Computed values

fluorinated MgO(111) with 13.1 bridging F per nm² and 6.6 adsorbed HF per nm², lateral cell area of 0.92 nm² | r2SCAN+rVV10 (remark: a rebuilt layer, which a real surface needn't reach) | average Bader atomic charge before the modification, for lifted surface O bonded to 2 of the added H: -1.73 e | mean q_Bader(O) after modification, lifted surface O bonded to 2 added H atoms: -1.26 e | mean intact O–Mg back-bond length prior to modification for a raised surface O atom that binds 2 added H: 2.100 angstrom | average post-modification O–Mg bond distance over the unbroken backbonds of lifted surface O coordinated to 2 added H: 2.077 angstrom
initially bare rutile GeO2(110), after replacing 8.4 O per nm² by S, lateral cell area of 1.07 nm² | r2SCAN+rVV10 (remark: a rebuilt layer, which a real surface needn't reach; sensitive to the slab's thickness) | average Bader atomic charge before the modification, for lifted surface Ge bonded to 3 of the added S: 2.56 e | mean q_Bader(Ge) after modification, lifted surface Ge bonded to 3 added S atoms: 1.26 e
F-substituted H/4H-SiC(000-1) (one H atop each outermost C, 6.1 H per nm² replaced), lateral cell area of 0.98 nm² | r2SCAN+rVV10 (remark: a rebuilt layer, which a real surface needn't reach; on the hexagonally stacked one of this polytype's two terraces) | pre-modification mean Bader charge of surface Si that becomes bonded to 1 added F: 2.91 e | mean Bader charge of surface Si bonded to 1 added F, after modification: 3.00 e | mean interatomic distance, prior to modification, along the Si–C back bonds that stay intact, for surface Si binding 1 added F: 1.873 angstrom | mean interatomic distance along intact Si–C back bonds in the modified surface, for surface Si binding 1 added F: 1.900 angstrom
initially bare tetragonal SrTiO3(001), TiO2-ended, after replacing 0.8 O per nm² by 2 F each, 1.21 nm² cell | r2SCAN+rVV10 | pre-modification mean Bader charge of surface Ti that becomes bonded to 1 added F: 2.29 e | mean Bader charge of surface Ti bonded to 1 added F, after modification: 2.28 e | mean interatomic distance, prior to modification, along the Ti–O back bonds that stay intact, for surface Ti binding 1 added F: 1.946 angstrom | mean interatomic distance along intact Ti–O back bonds in the modified surface, for surface Ti binding 1 added F: 1.870 angstrom
F adsorbed on clean Pd(111), coverage 15.3 nm⁻², lateral cell area of 0.79 nm² | r2SCAN+rVV10 (remark: a rebuilt layer, which a real surface needn't reach; its electronic state is in doubt; r2SCAN+rVV10's magnetism here may be an artefact) | average Bader atomic charge before the modification, for lifted surface Pd bonded to 4 of the added F: -0.04 e | mean q_Bader(Pd) after modification, lifted surface Pd bonded to 4 added F atoms: 1.18 e | mean Pd–Pd back-bond length before modification (intact bonds, lifted surface Pd bonded to 4 added F): 2.751 angstrom | final (post-modification) average length of the surviving Pd–Pd back bonds of a lifted surface Pd that has gained 4 F from the added atoms: 3.119 angstrom
surface formed by adsorbing 28.3 O per nm² on clean NiSi(010) (Miller indices in the Pnma cell whose shortest axis is b), lateral cell area of 1.13 nm² | r2SCAN+rVV10 (remark: a rebuilt layer, which a real surface needn't reach; r2SCAN+rVV10's magnetism here may be an artefact; the starting surface has a lower form) | pre-modification mean Bader charge of surface Ni that becomes bonded to 1 added O: -0.50 e | mean Bader charge of surface Ni bonded to 1 added O, after modification: 0.00 e | mean interatomic distance, prior to modification, along the Ni–Si back bonds that stay intact, for surface Ni binding 1 added O: 2.332 angstrom | mean interatomic distance along intact Ni–Si back bonds in the modified surface, for surface Ni binding 1 added O: 2.264 angstrom
I adsorbed on clean Ru(10-10), coverage 6.5 nm⁻², lateral cell area of 0.92 nm² | r2SCAN+rVV10 (remark: its electronic state is in doubt; r2SCAN+rVV10's magnetism here may be an artefact) | pre-modification mean Bader charge of surface Ru that becomes bonded to 1 added I: -0.04 e | mean Bader charge of surface Ru bonded to 1 added I, after modification: 0.06 e | mean interatomic distance, prior to modification, along the Ru–Ru back bonds that stay intact, for surface Ru binding 1 added I: 2.635 angstrom | mean bond distance from surface Ru carrying 1 added I to its back-bonded Ru neighbours, intact bonds, after modification: 2.636 angstrom
rearranged hydroxyl-terminated (OH) hexagonal La2O3(0001) slab after HCl adsorption at 3.3 molecules nm⁻², lateral cell area of 1.20 nm² | r2SCAN+rVV10 (remark: a rebuilt layer, which a real surface needn't reach) | average Bader atomic charge before the modification, for lifted surface La bonded to 2 of the added Cl: 2.10 e | mean q_Bader(La) after modification, lifted surface La bonded to 2 added Cl atoms: 2.17 e | mean intact La–O back-bond length prior to modification for a raised surface La atom that binds 2 added Cl: 2.463 angstrom | average post-modification La–O bond distance over the unbroken backbonds of lifted surface La coordinated to 2 added Cl: 2.487 angstrom
initially clean monoclinic ZrO2(-111) with 6.8 O per nm² each replaced by 2 Br, lateral cell area of 1.33 nm² | r2SCAN+rVV10 (remark: a rebuilt layer, which a real surface needn't reach) | pre-modification mean Bader charge of surface Zr that becomes bonded to 2 added Br: 2.65 e | mean Bader charge of surface Zr bonded to 2 added Br, after modification: 2.55 e | mean interatomic distance, prior to modification, along the Zr–O back bonds that stay intact, for surface Zr binding 2 added Br: 2.179 angstrom | mean interatomic distance along intact Zr–O back bonds in the modified surface, for surface Zr binding 2 added Br: 2.126 angstrom
initially bare NiAl(110), after adsorbing 13.0 S per nm², 0.92 nm² cell | r2SCAN+rVV10 (remark: a rebuilt layer, which a real surface needn't reach; r2SCAN+rVV10's magnetism here may be an artefact) | pre-modification mean Bader charge of surface Ni that becomes bonded to 1 added S: -1.77 e | mean Bader charge of surface Ni bonded to 1 added S, after modification: -0.99 e | mean interatomic distance, prior to modification, along the Ni–Al back bonds that stay intact, for surface Ni binding 1 added S: 2.465 angstrom | mean interatomic distance along intact Ni–Al back bonds in the modified surface, for surface Ni binding 1 added S: 2.521 angstrom
initially clean (010) facet of α-phase MoO3 with HF adsorbed to a surface density of 5.4 × 10¹⁴ molecules/cm², lateral cell area of 1.29 nm² | r2SCAN+rVV10 (remark: a rebuilt layer, which a real surface needn't reach; the slab may be too thin) | average Bader atomic charge before the modification, for lifted surface O bonded to 3 of the added H: -1.05 e | mean q_Bader(O) after modification, lifted surface O bonded to 3 added H atoms: -1.19 e
Cl adsorbed on clean Au(100), coverage 11.9 nm⁻², lateral cell area of 1.34 nm² | r2SCAN+rVV10 (remark: a rebuilt layer, which a real surface needn't reach) | pre-modification mean Bader charge of surface Au that becomes bonded to 1 added Cl: -0.05 e | mean Bader charge of surface Au bonded to 1 added Cl, after modification: 0.17 e | mean interatomic distance, prior to modification, along the Au–Au back bonds that stay intact, for surface Au binding 1 added Cl: 2.890 angstrom | mean bond distance from surface Au carrying 1 added Cl to its back-bonded Au neighbours, intact bonds, after modification: 2.890 angstrom
Si(110):H, one H on each top Si atom, after substituting I for 9.6 H per nm², lateral cell area of 1.25 nm² | r2SCAN+rVV10 (remark: a rebuilt layer, which a real surface needn't reach) | pre-modification mean Bader charge of surface Si that becomes bonded to 1 added I: 0.50 e | mean interatomic distance, prior to modification, along the Si–Si back bonds that stay intact, for surface Si binding 1 added I: 2.347 angstrom | mean bond distance from surface Si carrying 1 added I to its back-bonded Si neighbours, intact bonds, after modification: 2.344 angstrom
bare InP(110) following iodine adsorption, 10.9 × 10¹⁴ cm⁻² I added, lateral cell area of 1.47 nm² | r2SCAN+rVV10 (remark: a rebuilt layer, which a real surface needn't reach) | average Bader atomic charge before the modification, for lifted surface P bonded to 1 of the added I: -0.82 e | mean q_Bader(P) after modification, lifted surface P bonded to 1 added I atoms: -0.10 e | mean intact P–In back-bond length prior to modification for a raised surface P atom that binds 1 added I: 2.509 angstrom | average post-modification P–In bond distance over the unbroken backbonds of lifted surface P coordinated to 1 added I: 2.553 angstrom
H adsorbed on clean Rh(100), coverage 27.9 nm⁻², lateral cell area of 1.15 nm² | r2SCAN+rVV10 (remark: its electronic state is in doubt; r2SCAN+rVV10's magnetism here may be an artefact) | pre-modification mean Bader charge of surface Rh that becomes bonded to 4 added H: -0.04 e | mean Bader charge of surface Rh bonded to 4 added H, after modification: 0.12 e | mean interatomic distance, prior to modification, along the Rh–Rh back bonds that stay intact, for surface Rh binding 4 added H: 2.650 angstrom | mean bond distance from surface Rh carrying 4 added H to its back-bonded Rh neighbours, intact bonds, after modification: 2.695 angstrom
initially bare amorphous Al2O3, after replacing 5.4 O per nm² by 2 Cl each, 1.11 nm² cell | r2SCAN+rVV10 (remark: a rebuilt layer, which a real surface needn't reach; one patch of a glass that a learned potential made) | average Bader atomic charge before the modification, for lifted surface Al bonded to 3 of the added Cl: 2.58 e | mean q_Bader(Al) after modification, lifted surface Al bonded to 3 added Cl atoms: 2.53 e | mean intact Al–O back-bond length prior to modification for a raised surface Al atom that binds 3 added Cl: 1.740 angstrom | average post-modification Al–O bond distance over the unbroken backbonds of lifted surface Al coordinated to 3 added Cl: 1.822 angstrom